With HSE06 hybrid DFT, we obtain for SrP2O6 (P21/c) a calculated Eg of 7.52 eV. Experimentally, SrP2O6 (amorphous) has an optical gap of 6.8 eV (metaphosphate glass, thin sample, edge at 180 nm, VUV transmission edge). Calculations on Cd2InPaO6 (R3) with HSE06 hybrid DFT yield a calculated Eg of 3.54 eV. Calculations on HfAuIn2 (P4/mmm) with r2SCAN meta-GGA yield a calculated Eg of 0.00 eV. Calculations on AuScS2 (C2/m) with HSE06 hybrid DFT yield a calculated Eg of 1.89 eV. Calculations on Cs2CN2 (Immm) with HSE06 hybrid DFT yield a calculated Eg of 3.41 eV. With r2SCAN+rVV10, we obtain for Rb3Sm2TbTe6 (C2/m) (remark: 4f levels left out) a calculated Eg of 1.54 eV. With r2SCAN+rVV10, we obtain for LiVCl2F4 (I4/mmm) a calculated Eg of 1.45 eV. With HSE06 hybrid DFT, we obtain for K2UNp2Te6 (C2/m) a calculated Eg of 1.23 eV. With r2SCAN+rVV10, we obtain for RbBBr4 (Pmn21) a calculated Eg of 5.19 eV. With r2SCAN meta-GGA, we obtain for Ca2HfH8 (Imm2) a calculated Eg of 2.80 eV. Calculations on Ca3Ag7Ga4 (C2/m) with r2SCAN meta-GGA yield a calculated Eg of 0.00 eV. Calculations on NaBiPo2 (R-3m) with r2SCAN+rVV10 yield a calculated Eg of 0.66 eV. Calculations on BaCrRuP2 (I-4m2) with r2SCAN meta-GGA yield a calculated Eg of 0.00 eV. Calculations on KSrB5O9 (P21/c) with r2SCAN meta-GGA yield a calculated Eg of 5.78 eV. Calculations on NaY2SbO6 (R3) with HSE06 hybrid DFT yield a calculated Eg of 5.16 eV. Calculations on La4Ti5Te3O24 (P1) with HSE06 hybrid DFT yield a calculated Eg of 3.26 eV.